Calculated properties

According to r2SCAN+rVV10, one CO2 molecule in non-crystalline SiOCN with 11 atom % H (represented by Si<sub>40</sub>O<sub>40</sub>N<sub>18</sub>C<sub>10</sub>H<sub>14</sub>) (at one cell's lowest site, centred 2.89 Å from the nearest atom of the undisturbed glass, closest contact O to H 2.57 Å) (remark: not checked against measurements; the glass is a bond-switching model; for the intact gas, which may also react with the glass) has a solution energy (from the free gas, negative if bound) of -0.52 eV and a zero-point correction to the solution energy of 0.02 eV.
At the optB86b-vdW on r2SCAN geometries level, a Si<sub>B</sub> center in TiB<sub>2</sub> (titanium diboride) (No. 191) (rich limits set by the pure elements or spontaneous vacancies, ignoring other compounds) (remark: not checked against measurements; may not be converged with the cell's size) shows a solution energy (Ti-rich, Si from bulk Si) of 1.43 eV and a solution energy (B-rich, Si from bulk Si) of 3.07 eV.
At the PBEsol on r2SCAN geometries level, an extra ruthenium atom in amorphous SiO<sub>2</sub> with an OH content of one group per six Si atoms (charge +2, Fermi level at mid-gap, mean over cells' lowest sites) (remark: not checked against measurements; the glass is a bond-switching model) shows a solution energy (against bulk Ru) of 6.68 eV and a solution energy (against a free Ru atom) of -1.09 eV.
According to RPBE on r2SCAN geometries, Ge on Mo's site in MoSi2 (I4/mmm) (rich limits set by the pure elements or spontaneous vacancies, ignoring other compounds) (remark: not checked against measurements; may not be converged with the cell's size) has a solution energy (Mo-rich, Ge from bulk Ge) of 5.48 eV and a solution energy (Si-rich, Ge from bulk Ge) of 4.10 eV.
According to PBE0-D3(BJ) on r2SCAN+rVV10 geometries, one HCl molecule in amorphous SiO2 with one OH group to six Si (modelled as Si36O75H6) (at one cell's lowest site, centred 3.33 Å from the nearest atom of the undisturbed glass, closest contact H to O 2.00 Å) (remark: not checked against measurements; the glass is a bond-switching model) has a solution energy (from the free gas, negative if bound) of -0.55 eV.
According to RPBE on r2SCAN geometries, interstitial Sn in TiSi2 (Fddd) (remark: not checked against measurements; it pushes an atom of Si off its site) has a solution energy (against bulk Sn) of 3.60 eV.
According to PBE0-D3(BJ) on r2SCAN+rVV10 geometries, one N2 molecule in Si<sub>30</sub>C<sub>10</sub>O<sub>55</sub>H<sub>30</sub> model of organosilicate glass (SiCOH) with a methyl-to-silicon ratio of 1:3 (at one cell's lowest site, centred 2.81 Å from the nearest atom of the undisturbed glass, closest contact N to H 2.88 Å) (remark: not checked against measurements; the glass is a bond-switching model) has a solution energy (from the free gas, negative if bound) of -0.23 eV.
According to PBEsol on r2SCAN geometries, Ca_i in amorphous Si<sub>3</sub>N<sub>4</sub> (charge +2, Fermi level at mid-gap, mean over cells' lowest sites) (remark: not checked against measurements; a learned potential made the glass; the guest binds to a flaw of the glass in some cells) has a solution energy (against bulk Ca) of -1.56 eV and a solution energy (against a free Ca atom) of -3.67 eV.